First-principles data

According to DFT (LDA), the CrNb3 (110) surface (Fm-3m) (thickness t = 11.2 Å) has an E_vac − EF of 4.7 eV. At the DFT-r2SCAN level, the CaRhSb2 (101) surface (P4/nmm) (thickness t = 7.9 Å) shows an E_vac − EF of 4.3 eV. According to DFT-PBEsol, the FePt3 (0001) surface (P6_3/mmc) (thickness t = 8.9 Å) has an E_vac − EF of 5.5 eV. At the r²SCAN+SOC level, the Co2NiPd (11-20) surface (P-6m2) (thickness t = 3.8 Å) shows an E_vac − EF of 4.5 eV. At the MS-B86bl level, the AsBaPt2 (110) surface (I-42d) (thickness t = 5.5 Å) shows an E_vac − EF of 3.7 eV. At the DFT-r2SCAN level, the CoMnRhTi (110) surface (F-43m) (thickness t = 6.3 Å) (remark: doubtful) shows an E_vac − EF of 4.5 eV. According to DFT-r2SCAN, the Fe4Ga4Y3 (001) surface (I-43m) (thickness t = 7.3 Å) (remark: doubtful) has an E_vac − EF of 4.6 eV. According to DFT-PBEsol, the N4Sc4Ti (100) surface (I4/m) (thickness t = 7.0 Å) has an E_vac − EF of 2.6 eV. According to DFT-r2SCAN, the (001) surface of WMoIrAg (Pmma) (9.8 Å film) has an E_vac − EF of 4.2 eV. At the HISS level, a thin (10-11)-oriented layer of La3Y2 (~9 Å thick ({733} of the parent cubic lattice)) shows an E_vac − EF of 3.2 eV. At the DFT-HSE06 level, the CuGeHf2 (010) surface (P2_1/m) (thickness t = 3.7 Å) shows an E_vac − EF of 3.4 eV. According to DFT-HSE06, the AlMg3Zn (110) surface (C2/m) (thickness t = 12.5 Å) has an E_vac − EF of 3.7 eV.